DFT results

SrPd2Zn in R-3m | DFT (r2SCAN) | D_calc 7.003 g/cm³ | average nearest-neighbour interatomic distance 2.711 Å | a 4.403 Å | lattice constant c 15.50 Å | average distance from the Zn site to its 6 nearest neighbors 2.589 Å
tetragonal strontium rhodium lead silicide Sr₄Rh₄PbSi₃ in I4mm, tetragonal | r²SCAN+SOC | density of electronic states g(E) within roughly 0.4 eV on either side of the Fermi level 0.512 states/eV per atom
tetragonal manganese iron selenide MnFeSe₂ in P4̄m2, tetragonal, on the lattice of MnFeS2 | N12-SX (remark: doubtful) | magnetic moment 0.25 μ_B/atom
hexagonal Ba-Pt compound BaPt in P6₃/mmc, hexagonal | hybrid DFT (HSE06) (remark: without LO-TO splitting) | highest optical phonon frequency at Γ 138 cm^-1
triclinic MgCu₂SiS₂TeSe in P1, triclinic | EV93 (remark: doubtful) | hole effective mass mh* harmonically averaged over directions 0.678 m0
tetragonal ZnAl₂GeN₄ in I4̄2m, tetragonal | WC | volume per atom 11.0 Å³/atom
rhombohedral calcium rhenium fluoride CaReF₆ in R3̄m, rhombohedral, on the lattice of SrReF6 | DD-RSH-CAM | magnetic moment 0.38 μ_B/atom
NbCuNi6 in Cmmm | MS0 | computed Eg 0.00 eV